Simulation summary

Formula, Symmetry, System, Method, Remark, Result
reaction Rh(EtCp)(CO)2(g) + 41/2 O3(g) → Rh(s) + 9 CO2(g) + 41/2 O2(g) + 9/2 H2O(g), -, -, ωB97M-V with measured sublimation enthalpies, this method missed its lab check, "change in enthalpy on reaction, ΔH, at 298 K -84.01 eV"
decomposition of adsorbed cyclo[CH2CH2CH2CH2CH2CH2CH2CH2] to adsorbed cyclo[CH2CH2CH2CH2CH2CH2CH2CH] and adsorbed H on Si-terminated IrSi(011) (cell axes b < a < c), -, -, rev-vdW-DF2, this method missed its lab check, Ea from the adsorbed reactant 1.01 eV; ETS relative to the gas-phase reactant 0.38 eV
reaction Ti(CH3CH(CH3)O)* → Ti* + CH3CH(CH3)O* on Si-terminated C49-TiSi2(021) (axes a < c < b), -, -, rev-vdW-DF2, this method missed its lab check; the saddle has no imaginary mode on a rigid slab, Ea from the adsorbed reactant 1.58 eV
reaction Ti(CH3)2Cp2(g) + 7/2 [AlCl3]2(g) + 17/2 H2(g) → Al3Ti(s) + 2 AlCp(g) + 2 Al(CH3)Cl2(g) + 17 HCl(g), -, -, optB88-vdW//rev-vdW-DF2, "this method missed its lab check, putting depositions too far uphill", reaction energy (electronic) 24.24 eV; Gibbs free energy change at 200 °C for gaseous reactants and products each at 1 bar 17.90 eV; Gibbs free energy change at 300 °C for gaseous reactants and products each at 1 bar 16.63 eV; Gibbs free energy change at 400 °C for gaseous reactants and products each at 1 bar 15.38 eV
"Si(100)-(2×1), with one H on each dimer atom", -, "reaction Si-H* + butanal → Si-(butanal·H)*, 1.18 nm² cell", optB88-vdW//r2SCAN+rVV10, r2SCAN+rVV10 missed its lab check on barriers, activation energy from the adsorbed state 1.14 eV; transition-state energy relative to the separated reactants 0.68 eV
monoclinic HfO2, P21/c, "vacancy of O, on the O site with 4 Hf neighbours at a mean 2.20 Å, net spin 1 μB at charge +1 and 0 μB at charge 0, in a metastable form at charge +1", DFT (r2SCAN), "the host also self-traps holes; such barriers missed their lab check, and real ones can be far lower", "ΔEb for hole capture, q = 0 (classical, from potential energy curves along the configuration coordinate) 1.15 eV; Eb (Marcus), hole capture, q = 0 1.07 eV"
perovskite SrTiO3 with 4 Ca for Sr in 8 formula units, -, "one quasi-random cell, (110) film at -2% biaxial strain, space group Pm, pseudocubic axes a ≤ b, single domain at 0 K and fixed strain", DFT (PBEsol), "the same calculation in r2SCAN+rVV10 missed its lab check; the perovskite cell's tilts and polarity may come from its cation order; for one orientation of the dopants; the cell is polar, so this may be a frozen ferroelectric's response; r2SCAN+rVV10 missed a lab check of how strain shifts anatase's soft mode; omits the quantum motion that keeps real SrTiO3 non-polar", "induced polarization along the film normal at E = 1 MV/cm (softer bias polarity) 12.61 μC cm⁻²; ESD (1 MV/cm, field normal to film, softer sense) 6.53 J/cm³"
an extra Sb atom in organosilicate glass (SiCOH) with CH2 as a quarter of its bridges, -, Fermi level at mid-gap, r2SCAN+rVV10 on r2SCAN geometries, not checked against measurements; the glass is a bond-switching model, stable charge state q 0.00 e